Task: estimate the DFT-r2SCAN result for VSm<sub>7</sub>O<sub>4</sub>Se<sub>8</sub> [Pbam] (remark: 4f levels left out; 4f moments left out).
Answer: pressure derivative of the band gap -7.6 meV/GPa, computed volume deformation potential of the band gap a<sub>V</sub> 0.58 eV, computed volume deformation potential of the minimum direct band gap 0.57 eV, d ln M/d ln V 0.19 and K 77.1 GPa

Task: estimate the DFT-r2SCAN result for Zr<sub>3</sub>SiO<sub>8</sub> [I-42m].
Answer: pressure derivative of the band gap 8.6 meV/GPa, computed volume deformation potential of the band gap a<sub>V</sub> -1.96 eV, computed volume deformation potential of the minimum direct band gap -3.82 eV and K 227 GPa

Q: What does r2SCAN+U give for VTaO<sub>4</sub> [I4<sub>1</sub>md]?
A: The pressure derivative of the band gap is -9.4 meV/GPa, the computed volume deformation potential of the band gap a<sub>V</sub> is 2.19 eV, the computed volume deformation potential of the minimum direct band gap is 1.62 eV, the d ln M/d ln V is 0.15 and the K is 232 GPa.

Q: What does r2SCAN+U give for V<sub>7</sub>TiO<sub>12</sub> [P1]?
A: The pressure derivative of the band gap is -4.6 meV/GPa, the computed volume deformation potential of the band gap a<sub>V</sub> is 1.01 eV, the d ln M/d ln V is 0.29 and the K is 217 GPa.